crystal & system & theory & remark & s-orbital spin population in the atom's PAW sphere [electrons] & α minus β p-electron population in the atom's PAW sphere [electrons] & on-site d spin population (PAW sphere) [electrons] \\
\hline
amorphous Ga-Zn oxide (Ga:Zn = 2:1) & Ga atom (neighbours O at 1.82, 1.86 and 1.87 Å; nearest metal Ga at 2.80 Å; 1.78 Å from the defect) at an O vacancy with one H 3.6 Å away (charge 0; as H on metal; the missing O was bonded to 2 Ga and 1 Zn; the metals nearest to the vacant site are Ga at 1.6 Å, Ga at 1.8 Å, Zn at 2.1 Å, Ga at 3.2 Å and Ga at 3.3 Å) & LAK on r2SCAN geometries & a learned potential made the glass; this form is never the stable one in HSE06 & 0.042 & 0.068 & 0.016 \\
amorphous indium gallium zinc oxide with an atomic ratio of In:Ga:Zn = 2:1:1 & In atom (neighbours O at 2.12, 2.15, 2.16, 2.17, 2.32 and 2.43 Å; nearest metal Ga at 3.02 Å; 4.3 Å from the defect) at an O vacancy holding one H (charge 0; as H on metal; the missing O was bonded to 3 In and 1 Zn; nearest metals In at 2.0 Å, In at 2.1 Å, In at 2.4 Å, Zn at 2.5 Å and Zn at 3.5 Å) & HSE06 on r2SCAN geometries & a learned potential made the glass; it may ionize in a larger cell; this form is never the stable one in HSE06 & 0.005 & 0.000 & 0.000 \\